First-principles data

## Al₂O₃(0001) (α phase, clean surface), surface Al atom (bonded to 3 O, and to F of the adsorbate; 0.3 Å above the adsorbate-free surface's top heavy atom) beside intact adsorbed WF6, at a coverage of 0.73/nm²
HSE06 ΔSCF on r2SCAN+rVV10 geometries results
remark: its lab check passed, but had no case like this; partly dissociated, with a bond stretched by over 18%; its calibration, in a metal, may not carry over; at best metastable, as a reacted form is lower; a bond of the surface opens
Al 2p3/2 binding energy (referenced to the vacuum level of the adsorbate-free surface, calibrated to one measured line): 78.79 eV

## Te-doped GaAs (F-43m, 6.9×10²⁰ cm⁻³, 3.12% of As sites substituted), periodically doped with neutral impurities, r2SCAN cell parameters from before doping, excluding SOC
TASK on r2SCAN geometries results
remark: the same calculation in HSE06 missed its lab check; the sampled k-points may miss some valleys
Fermi level position with respect to the valence band edge (EF − Ev): 2.198 eV
blue shift of the absorption edge: 0.719 eV
electron optical mass: 0.209 mₑ
Drude plasma frequency: 2.13 eV

## α-quartz SiO₂(0001) with a geminal silanol density of 9.7 nm⁻², etch step (*O)SiF3 + NH3(g) → *OH + SiF3(NH2)(g) (NH3 breaking the last Si-O back bond; once the site has reacted with 1 HF), simulation cell of 1.44 nm²
r2SCAN+rVV10 results
remark: not checked against measurements; a better way to the gas may need less
E_des of the gaseous product: 0.85 eV

## a shorted capacitor of tetragonal (P4mm) PbTiO3 (001) between Ir-ended IrAl(001) electrodes, 16 cation planes thick, ending in TiO2 below and PbO above, CsCl-type IrAl strained to fit the film, abrupt single-domain model, polarized toward the top interface
r2SCAN+rVV10 results
remark: not checked against measurements; the electrode is strained by up to 8.3%
mid-film out-of-plane polarization as a fraction of the bulk value: 100 %

## vacancy-compensated Ca-doped Pca2₁ HfO₂, Ca on 3.12% of cation sites and vacancies on 1.56% of O sites, (001)-oriented film, ε = -3% (biaxial), one Hf₃₁CaO₆₃ special quasirandom structure, monodomain, x1 along the long cell axis, x3 along P referenced to fluorite
r2SCAN meta-GGA results
remark: not checked against measurements
stiffness matrix element C44: 98 GPa
stiffness matrix element C55: 102 GPa
stiffness matrix element C66: 148 GPa

## HfSiO4 in I41/amd, vacancy of Hf, charge -1, spin 1/2, about C1 symmetry, nucleus: Hf with 8 O at 1.97 to 2.36 Å, 2.36 Å from the atom with the most spin
HSE06 hybrid DFT results
remark: this charge is never the stable one; the isotropic part lacks core polarization
principal component of A(¹⁷⁷Hf) with the smallest absolute value: -11.5 MHz
intermediate-magnitude principal value of the ¹⁷⁷Hf hyperfine tensor: -11.8 MHz
¹⁷⁷Hf principal hyperfine coupling constant (largest in magnitude): -13.1 MHz

## TiCl₂(ads) → TiCl(ads) + Cl(ads) on TiN(100) with mixed N/Ti termination
harmonic transition-state theory on optB88-vdW//rev-vdW-DF2 results
remark: the same calculation in rev-vdW-DF2 missed its lab check on barriers; the saddle has no imaginary mode on a rigid slab
log10 of the forward rate constant in s⁻¹ at 200 °C: -4.2
log10 of the forward rate constant in s⁻¹ at 300 °C: -1.2
log10 of the forward rate constant in s⁻¹ at 400 °C: 0.9
log10 of the backward rate constant in site⁻¹ s⁻¹ at 300 °C and unit coverages: 10.8

## InAs in F-43m, [100] tensile deformation with full transverse and shear relaxation
r2SCAN meta-GGA results
relative change in volume ΔV/V0 under 15% tensile strain: 5.5 %
relative change in volume ΔV/V0 under 17.5% tensile strain: 6.7 %
relative change in volume ΔV/V0 under 20% tensile strain: 8.0 %
relative change in volume ΔV/V0 under 22.5% tensile strain: 9.3 %
relative change in volume ΔV/V0 under 25% tensile strain: 10.4 %
relative change in volume ΔV/V0 under 27.5% tensile strain: 11.5 %

## amorphous InGaZnO4, O atom (bonded to 1 Ga and 3 Zn at 1.94 to 2.02 Å), defect-free, quenched sample 4
HSE06 on r2SCAN geometries results
remark: such values missed their lab check; a learned potential made the glass
NQCC C_Q for ¹⁷O: 1.28 MHz

## molybdenite (MoS₂) in P6₃/mmc, O–vacancy defect pair (O_S–V_S), 2H polytype, at the measured lattice, charge 0, C3v symmetry, local vibrational mode: the highest of 2
r2SCAN meta-GGA results
fractional contribution of the defect's oxygen atom to the kinetic energy of the mode: 0.81
squared amplitude of the normalized mass-weighted eigenvector on a Mo atom 2.04 Å from the defect O, largest of 3 such values: 0.05
2nd highest kinetic energy distribution (KED) fraction among the 3 molybdenum atoms 2.04 Å from the defect's oxygen: 0.05
squared amplitude of the normalised mass-weighted eigenvector on a Mo atom 2.04 Å from the defect O, 3rd largest of 3 such values: 0.05
angle between the c axis and the displacement of the defect O atom: 0 °

## m-HfO₂, Ca substituting for Hf (Ca_Hf), charge -2, atom: Hf with 7 O at 2.00 to 2.26 Å, 3.3 Å from the defect
HSE06 ΔSCF on r2SCAN geometries results
remark: such values missed their lab check, which had only other elements; the frozen core may make Hf's shifts 10 to 20% too large
Hf 4f core-level shift relative to the perfect crystal: -0.62 eV

## bare Cu(111), reaction Ru(tmm)(CO)3 → Ru(CO)3* + tmm* (Ru(tmm)(CO)3 = tricarbonyl(trimethylenemethane)ruthenium) at a full inhibitor layer of aniline (bound by aniline → C6H6N* + ½ H2; 5.4 per nm²), less one molecule per cell,, 1.48 nm² cell
r2SCAN+rVV10 results
TS Ru–C distance (reacting, shortest of 4): 2.82 angstrom
maximum reacting Ru-C separation at the transition state among 4: 3.92 angstrom
reacting C-Cu distance at the transition state: 3.06 angstrom